trigonal NiPt2I9 (P321, trigonal) / OFR2 / calculated Eg: 0.00 eV
CsCl-type YAg / vdW-DF-cx / electronic DOS in a window of about ±0.4 eV centered on the Fermi energy: 0.839 states/eV per atom
tetragonal Ta3WMo2(110) slab (P4/mmm, tetragonal), 9.0 Å thick film / HSE06 (remark: doubtful: it includes the strain energy of another functional's geometry) / surface energy γ: 3.03 J/m^2
trigonal CdZn5S4Te2 (P3m1, trigonal), point defect P_S (site 4 of 4), substitution level 1/16 / r2SCAN / ΔE_sub: 2.19 eV
tetragonal Co4NiSi5 (P4/m, tetragonal) / r2SCAN / unit-cell parameter a: 6.302 angstrom / c: 2.648 angstrom
monoclinic Ta2NbSbO10 (Cm, monoclinic), neutral point defect v_O (site 5 of 8), 28-atom supercell, elemental reference states / PBEsol / defect formation enthalpy ΔHf: 2.06 eV
rhombohedral VTi3C3N (R3m, rhombohedral), point defect P_N, substitution level 1/4 / TM / electronic DOS in a window of about ±0.4 eV centered on the Fermi energy: 0.339 states/eV per atom
BaSi4O9 (P-6c2) / Hartree-Fock / calculated width of the largest electronic gap close to EF: 14.57 eV / calculated energy separation between the highest filled and lowest empty states: 14.57 eV
monoclinic CdSnZnO3(010) slab (P2_1/m, monoclinic), 4.4 Å thick film / r2SCAN / valence band maximum below the vacuum level: 5.52 eV
Au2Sn3 (P63/mmc), neutral Au vacancy, 40-atom cell, Sn-rich / LAK (remark: doubtful: it includes the strain energy of another functional's geometry) / defect formation enthalpy ΔHf: 0.21 eV
potarite (PdHg) (P4/mmm) / LDA / electronic DOS in a window of about ±0.4 eV centered on the Fermi energy: 0.290 states/eV per atom
trigonal Mg3RhAg2 (P-3m1, trigonal), neutral point defect v_Rh, 48-atom supercell, elemental reference states / PBEsol / defect formation enthalpy ΔHf: 1.02 eV
B2 cobalt aluminide (Pm-3m, cubic), point defect Zr_Al, substitution level 1/16 / r2SCAN+SOC / electronic DOS in a window of about ±0.4 eV centered on the Fermi energy: 0.513 states/eV per atom
orthorhombic ScPdAg (Cmcm, orthorhombic) / PBEsol / ΔHf: -0.62 eV per atom
tetragonal Ge13C (I-4m2, tetragonal), neutral point defect v_Ge (site 2 of 7), C-rich case, periodic cell with 28 atoms / rev-vdW-DF2 (remark: doubtful: it includes the strain energy of another functional's geometry) / defect formation enthalpy ΔHf: 1.74 eV
trigonal MgSc2SnO6(10-10) slab (P-3m1, trigonal), 5.8 Å thick film / mBEEF (remark: doubtful: it includes the strain energy of another functional's geometry) / surface energy γ: 0.83 J/m^2
orthorhombic FeCo2SiGe (Pmma, orthorhombic) / OFR2 / net spin moment: 0.51 μB/atom
cubic Ti6PdSn (Pm-3, cubic) / SG4 / electronic DOS in a window of about ±0.4 eV centered on the Fermi energy: 1.256 states/eV per atom
SrS3 (P-421m), (100) surface, 6.7 Å film / HSE06 / avg. NN distance rNN: 2.284 angstrom / height difference between the highest and lowest nuclei in the film: 5.801 angstrom / minimum interatomic distance: 2.036 angstrom
MgAgZn2Se4 (I-42m) / TM / electronic DOS in a window of about ±0.4 eV centered on the Fermi energy: 0.516 states/eV per atom
monoclinic Mg2Hg2Se3S (Pm, monoclinic) / PET-OMAD-S (machine-learned potential) / volume: 26.5 Å^3/atom
tetragonal Sr8AuAs5 (I-4, tetragonal), neutral point defect C_i, cell size N_atoms = 28 / HSE06 / calculated width of the largest electronic gap close to EF: 0.851 eV / calculated energy separation between the highest filled and lowest empty states: 0.851 eV
trigonal strontium metaniobate (P-31m, trigonal) / LDA / ΔHf: -3.23 eV per atom
trigonal HfZrAsP (P-3m1, trigonal), point defect Ta_Hf, substitution level 1/8 / r2SCAN / ΔE_sub: 1.49 eV
orthorhombic VPd5(100) slab (Cmmm, orthorhombic), 7.7 Å thick film / HSE06 / calculated Eg: 0.00 eV
orthorhombic Sr3MgIn(001) slab (Cmcm, orthorhombic), 11.5 Å thick film / PET-OMAD-S (machine-learned potential) / surface energy γ: 0.40 J/m^2
tetragonal Sc3RuPd2 (P4/mmm, tetragonal), neutral point defect v_Pd, cell size N_atoms = 24 / r2SCAN / mean outward displacement of first-shell atoms from the defect site: -0.008 angstrom / maximum host-atom displacement: 0.094 angstrom
orthorhombic Ir5RhAl6 (Cmmm, orthorhombic) / r2SCAN+SOC / electronic DOS in a window of about ±0.4 eV centered on the Fermi energy: 0.285 states/eV per atom
Ti3FePd12 (P-6m2), neutral Pd vacancy (next to 2 Fe, 8 Pd and 2 Ti), 48-atom cell / PBEsol / mean outward displacement of first-shell atoms from the defect site: -0.043 angstrom / maximum host-atom displacement: 0.083 angstrom
orthorhombic CaRhZn(010) slab (Pnma, orthorhombic), 8.7 Å thick film / LDA / work function: 2.98 eV
monoclinic SrCaAg(110) slab (C2/m, monoclinic), 8.1 Å thick film / r2SCAN / work function: 2.51 eV
monoclinic germanium carbide (P2/m, monoclinic), neutral point defect v_C (site 2 of 2), cell size N_atoms = 32 / SOGGA (remark: doubtful: the moment doesn't fit the electron count, so bands are partly filled on this k-mesh) / M_tot per cell: 1.037 Bohr magnetons / maximum local spin moment: 0.233 Bohr magnetons